First-principles data

Q: What does SevenNet-0 (machine-learned potential) give for Mg2Zn2S3Se (P3m1)?
A: The lowest Γ-point phonon frequency excluding acoustic modes (imaginary reported as negative) is 49.80 1/cm.

Q: What does PBEsol give for CaZn2S2Se (P3m1)?
A: The lowest Γ-point phonon frequency excluding acoustic modes (imaginary reported as negative) is 28.12 1/cm, the ⟨ε∞⟩ is 5.723 and the direction-averaged n(0) is 2.392.

Task: estimate the PBEsol result for Bi2O2Se (bismuth oxyselenide) (I4/mmm) (uniaxial [001] strain of +4.5%, laterally clamped).
Answer: lowest Γ-point phonon frequency excluding acoustic modes (imaginary reported as negative) 12.32 1/cm

Task: estimate the vdW-DF result for CuAu-ordered GaAlN2 (P-4m2) (biaxially strained by -1% in the (001) plane).
Answer: lowest Γ-point phonon frequency excluding acoustic modes (imaginary reported as negative) 248.3 1/cm

Task: estimate the PET-MAD-S 1.6 (machine-learned potential) result for HfZrN2 (P4/mmm) (+0.8% biaxial strain in the (001) plane).
Answer: lowest Γ-point phonon frequency excluding acoustic modes (imaginary reported as negative) 146.2 1/cm

Q: What does EAM (force field) give for L10 NiFe?
A: The lowest Γ-point phonon frequency excluding acoustic modes (imaginary reported as negative) is 200.0 1/cm.

Task: estimate the r2SCAN result for NaSnP (P6_3mc).
Answer: lowest Γ-point phonon frequency excluding acoustic modes (imaginary reported as negative) 36.75 1/cm

Q: What does rev-vdW-DF2 give for beta-SnS (Cmcm) (-1.6% uniaxial strain along [001])?
A: The lowest Γ-point phonon frequency excluding acoustic modes (imaginary reported as negative) is -54.64 1/cm.

Task: estimate the PBE result for B2 AlPd (-1.6% [110] uniaxial strain).
Answer: lowest Γ-point phonon frequency excluding acoustic modes (imaginary reported as negative) 217.6 1/cm

Task: estimate the PBE+D3(BJ) result for CdZnSeTe (Pmm2).
Answer: lowest Γ-point phonon frequency excluding acoustic modes (imaginary reported as negative) 29.59 1/cm

Task: estimate the PBE result for Li2CdSnGa2 (R3m).
Answer: lowest Γ-point phonon frequency excluding acoustic modes (imaginary reported as negative) 70.68 1/cm

Q: What does SevenNet-l3i5 (machine-learned potential) give for Rb3As5O9 (P31m)?
A: The lowest Γ-point phonon frequency excluding acoustic modes (imaginary reported as negative) is 42.00 1/cm.

Q: What does PET-OMat-S (machine-learned potential) give for YbC6 (P6_3/mmc) (biaxially strained by -2.25% in the (0001) plane)?
A: The lowest Γ-point phonon frequency excluding acoustic modes (imaginary reported as negative) is -60.63 1/cm.

Task: estimate the PBEsol result for MgW (Cmmm).
Answer: lowest Γ-point phonon frequency excluding acoustic modes (imaginary reported as negative) 112.9 1/cm

Task: estimate the PBE result for anti-CdI2-type Ti2O (P-3m1) (-4.5% biaxial strain in the (0001) plane).
Answer: lowest Γ-point phonon frequency excluding acoustic modes (imaginary reported as negative) 165.0 1/cm

Q: What does PET-OMat-S (machine-learned potential) give for SnSi3 (P-4m2) (-3% biaxial strain in the (001) plane)?
A: The lowest Γ-point phonon frequency excluding acoustic modes (imaginary reported as negative) is 91.28 1/cm.

Task: estimate the rVV10 result for B2NP (P-6m2).
Answer: lowest Γ-point phonon frequency excluding acoustic modes (imaginary reported as negative) -193.0 1/cm

Task: estimate the PBEsol result for a 2D form of FeSe (ferrous selenide) (strained +0.8% along both in-plane axes) (remark: doubtful).
Answer: lowest Γ-point phonon frequency excluding acoustic modes (imaginary reported as negative) 149.1 1/cm

Task: estimate the PBEsol result for Pt2WGa (Fm-3m).
Answer: lowest Γ-point phonon frequency excluding acoustic modes (imaginary reported as negative) 72.59 1/cm

Task: estimate the SevenNet-0 (machine-learned potential) result for GeSb2SeTe3 (Imm2).
Answer: lowest Γ-point phonon frequency excluding acoustic modes (imaginary reported as negative) -98.27 1/cm

Q: What does LDA give for KNbO3 (P4mm) (+2.25% biaxial strain in the (001) plane, other dimensions held)?
A: The lowest Γ-point phonon frequency excluding acoustic modes (imaginary reported as negative) is -230.8 1/cm, the ⟨ε∞⟩ is 6.202, the direction-averaged n(0) is 2.490 and the birefringence (ne − no) is -0.144.
When unstrained KNbO3 (Amm2) is measured, the electronic permittivity is 4.5 (single crystal, at 1060 nm, square of refractive index at 1.06 um), the refractive index is 2.23 and the size of the birefringence is 0.1478 (single crystal).

Task: estimate the GFN1-xTB (tight binding) result for wurtzite BP (P63mc).
Answer: lowest Γ-point phonon frequency excluding acoustic modes (imaginary reported as negative) 191.7 1/cm

Q: What does PET-OMat-S (machine-learned potential) give for In2ScAlN4 (Pm) (constrained to the In2GaAlN4 lattice)?
A: The lowest Γ-point phonon frequency excluding acoustic modes (imaginary reported as negative) is 92.75 1/cm.

Task: estimate the GFN1-xTB (tight binding) result for Ru7Co (Amm2).
Answer: lowest Γ-point phonon frequency excluding acoustic modes (imaginary reported as negative) 99.26 1/cm

Task: estimate the RPBE result for IrAl2 (P4/mmm) (+0.5% [110] uniaxial strain).
Answer: lowest Γ-point phonon frequency excluding acoustic modes (imaginary reported as negative) 180.8 1/cm

Task: estimate the r2SCAN result for a sheet of BiSbSTe2.
Answer: lowest Γ-point phonon frequency excluding acoustic modes (imaginary reported as negative) 36.03 1/cm

Q: What does PET-MAD-S 1.6 (machine-learned potential) give for InGaSe3 (P6_3/mmc)?
A: The lowest Γ-point phonon frequency excluding acoustic modes (imaginary reported as negative) is -132.2 1/cm.

Q: What does SevenNet-l3i5 (machine-learned potential) give for La4N2Te3 (Pnnm)?
A: The lowest Γ-point phonon frequency excluding acoustic modes (imaginary reported as negative) is 31.80 1/cm.

Task: estimate the LDA result for 1T-tin(IV) selenide (under 4 GPa pressure).
Answer: lowest Γ-point phonon frequency excluding acoustic modes (imaginary reported as negative) 149.7 1/cm

Task: estimate the PBE result for half-Heusler yttrium platinum antimonide (biaxially strained by +1% in the (001) plane).
Answer: lowest Γ-point phonon frequency excluding acoustic modes (imaginary reported as negative) 115.3 1/cm

Task: estimate the MACE-MPA-0 (machine-learned potential) result for In6N3P2As (P3m1).
Answer: lowest Γ-point phonon frequency excluding acoustic modes (imaginary reported as negative) 25.38 1/cm

Task: estimate the MACE-MPA-0 (machine-learned potential) result for ScMnBC (P4mm).
Answer: lowest Γ-point phonon frequency excluding acoustic modes (imaginary reported as negative) 102.4 1/cm